formula	case	functional	remark	result
amorphous InGaZnO4 surface with 6.9 OH groups per nm²	band of the antisymmetric Si-C stretch of CH3 bonded to Si (mixed with the rock of CH3 bonded to Si; 2 modes per cell) at the reacting site after the step O-H* + SiMe3(NMe2) → O-SiMe3* + HNMe2, 1.2 nm² cell	PBEsol	not checked against measurements; one small patch, and a learned potential made the glass; the product may have lower forms	infrared band strength per cell for out-of-plane polarisation 0.5 km/mol
Ge(100)-(2×1), with one H on each dimer atom	band of the antisymmetric deformation of CH3 bonded to N (mixed with the antisymmetric deformation of CH3 bonded to C; scissor of CH2 bonded to C and N; the higher in wavenumber of 2 such; 4 modes per cell) at the reacting site after the step Ge-H* + Hf(NEtMe)4 → Ge-Hf(NEtMe)3* + HNEtMe, 1.3 nm² cell	rev-vdW-DF2	not checked against measurements; the product may have lower forms	infrared band strength per cell for out-of-plane polarisation 3.0 km/mol
amorphous SiO2 surface with 4.1 OH groups per nm²	band of the symmetric C-H stretch of CH2 bonded to two C (one mode per cell) at the reacting site before the step O-H* + O-Ru(EtCp)* → (O)2Ru* + EtCpH (earlier: Ru(EtCp)(dmpd) binds at O-H and loses dmpd as Hdmpd; dmpd = 2,4-dimethylpentadienyl), 1.5 nm² cell	rev-vdW-DF2	not checked against measurements; one small patch, and a learned potential made the glass	infrared band strength per cell for out-of-plane polarisation 4.9 km/mol
bare Mo(110)	band of the up-and-down vibration of H bonded to three Mo (mixed with the in-plane vibration of H bonded to three Mo; one mode per cell) at the reacting site after the step Et* → CH2=CH2* + H* (earlier: Et is adsorbed alone), 1.1 nm² cell	PBEsol	not checked against measurements; the product may have lower forms	infrared band strength per cell for out-of-plane polarisation 0.3 km/mol
pristine W(110) slab	band of the skeletal bend at C bonded to three C and Ru (mixed with the rock of CH3 bonded to C; the highest in wavenumber of 3 such; one mode per cell) at the reacting site after the step Ru(dmbd)(CO)3 → Ru(dmbd)(CO)2* + CO* (dmbd = 2,3-dimethylbutadiene), 1.1 nm² cell	rev-vdW-DF2	not checked against measurements; the product may have lower forms	infrared band strength per cell for out-of-plane polarisation 0.1 km/mol
Ru(0001), with a quarter layer of O in hcp hollows (2×2)	band of the Ru-O stretch of O bonded to Mo and Ru (one mode per cell) at the reacting site after the step MoO2Cl2 → MoO2Cl* + Cl*, 1.0 nm² cell	r2SCAN+rVV10	not checked against measurements; the product may have lower forms	infrared band strength per cell for out-of-plane polarisation 0.9 km/mol
bare rutile TiO2(110)	band of the skeletal bend at Ti bonded to six O (mixed with the symmetric Hf-O stretch of O bonded to Hf and two Ti; one mode per cell) at the reacting site after the step HfCl4 → HfCl3* + Cl*, 1.1 nm² cell	PBEsol	not checked against measurements; the product may have lower forms	infrared band strength per cell for out-of-plane polarisation 95 km/mol
Si(111) covered with hydrogen except at the reacting site	band of the antisymmetric Si-H stretch of SiH2 bonded to two Si (one mode per cell) at the reacting site after the step Si2H6(g) → Si2H5* + H* (at two neighbouring top atoms (bare Si and bare Si)), 1.2 nm² cell	PBEsol	not checked against measurements; the product may have lower forms	infrared band strength per cell for out-of-plane polarisation 0.0 km/mol
uncovered GaN(10-10)	band of the C-H stretch of CH3 bonded to N (one mode per cell) at the reacting site after the step Hf(NMe2)4 → Hf(NMe2)3* + NMe2*, 1.0 nm² cell	PBEsol	not checked against measurements; the product may have lower forms; rough, from few k-points	total in-plane IR intensity per cell (both components added) 21 km/mol
β-Si3N4(0001) surface terminated with 6.0 NH2 and 6.0 NH per nm²	band of the Hf-N stretch of N bonded to two C and Hf (mixed with the rock of CH3 bonded to N; one mode per cell) at the reacting site before the step N-Hf(NH2)(NMe2)2* + NH3 → N-Hf(NH2)2(NMe2)* + HNMe2 (earlier: Hf(NMe2)4 binds at N-H and loses NMe2 as HNMe2, then NH3 replaces the grafted group's NMe2 with NH2, releasing HNMe2), 1.5 nm² cell	PBEsol	not checked against measurements	infrared band strength per cell for out-of-plane polarisation 0.9 km/mol
pristine Ir(111) slab	band of the symmetric Si-C stretch of CH3 bonded to Si (one mode per cell) at the reacting site before the step SiMe3* → SiMe2* + Me* (earlier: SiMe3(NMe2) dissociates at its bond to NMe2), 1.0 nm² cell	r2SCAN+rVV10	not checked against measurements	infrared band strength per cell for out-of-plane polarisation 8.3 km/mol
hydroxylated monoclinic HfO2(-111), with 2.3 terminal OH and 2.3 bridging OH per nm²	band of the symmetric Mo-O stretch of O bonded to Hf and Mo (one mode per cell) at the reacting site after the step O-H* + MoO2Cl2 → O-MoO2Cl* + HCl, 1.3 nm² cell	PBEsol	not checked against measurements; the product may have lower forms	infrared band strength per cell for out-of-plane polarisation 50 km/mol
Si0.5Ge0.5(100), with OH on each dimer's Si and H on its Ge, on alternate sides of the row	band of the bend of GeH bonded to Ge and two Si (2 modes per cell) at the reacting site before the step O-H* + MoO2Cl2 → O-MoO2Cl* + HCl, 1.2 nm² cell	rev-vdW-DF2	not checked against measurements; one random arrangement of the alloy	infrared band strength per cell for out-of-plane polarisation 0.7 km/mol
bare MgO(100)	band of the Si-C stretch of CH3 bonded to Mg and Si (mixed with the symmetric Si-C stretch of CH3 bonded to Si; one mode per cell) at the reacting site after the step SiMe3(NMe2) → SiMe3* + NMe2*, 1.4 nm² cell	rev-vdW-DF2	not checked against measurements; the product may have lower forms	infrared band strength per cell for out-of-plane polarisation 5.6 km/mol